Simulation summary

[DFT-PBEsol] BaCuBSe3 (C2/m, #12), (100) facet, 5.1 Å thick layer: ionization potential (IP) = 4.0 eV
[MACE-MPA-0 (machine-learned potential)] BaTiO3 (C2221), Br substituting for O (site 5 of 5), 1 in 18: ΔE_sub = 3.7 eV
[DFT-PBEsol] AgZn2GaO4 (I-42m), Ca substituting for Ag, 1 in 4: density of states N(E) averaged over approximately EF ± 0.4 eV = 0.045 states/eV per atom
[rSCAN] Tl2PdHgCl6 (C2/m, #12), (010) facet, 10.2 Å thick layer: CBM depth below vacuum = 4.8 eV
[DFT-r2SCAN] MgPd3P (P21/m, #11), (010) facet, 7.8 Å thick layer: density of states N(E) averaged over approximately EF ± 0.2 eV = 0.488 states/eV per atom
[DFT-r2SCAN] SrPd2ZnAl (I-4m2, #119), (100) facet, 4.2 Å thick layer: ⟨dNN⟩ = 2.590 Å, distance between the top and bottom atomic planes of the slab = 2.138 Å, shortest nearest-neighbor distance = 2.414 Å
[SG4] Zr2NiGe2 (C2/m, #12), (001) facet, 8.5 Å thick layer (remark: doubtful: it includes the strain energy of another functional's geometry): surface energy = 2.0 J/m^2
[DFT-HSE06] Na2MoO4 (Fddd, #70), neutral oxygen self-interstitial, 28 atoms per supercell: maximum host-atom displacement = 0.685 Å
[DFT-r2SCAN] TiW4 (I4/m, #87), (101) facet, 8.6 Å thick layer: surface energy = 3.6 J/m^2
[DFT (LDA)] Zr5Sb3As (P63/mcm, #193), substitutional bismuth on the antimony site, site fraction 1/12: density of states N(E) averaged over approximately EF ± 0.4 eV = 0.575 states/eV per atom
[HSE12] CuGeO3, two-dimensional (2D) nanosheet: ionization potential (IP) = 8.7 eV
[PET-OMat-S (machine-learned potential)] Nb2IrSi2 (P4/mbm, #127), (100) facet, 6.1 Å thick layer: surface energy = 2.2 J/m^2